## hexagonal CoIn2 (P6222, No. 180), at 7.5 GPa
HSE06 results
remark: doubtful: it includes the strain energy of another functional's geometry
enthalpy relative to the Fddd structure: 7.600 meV/atom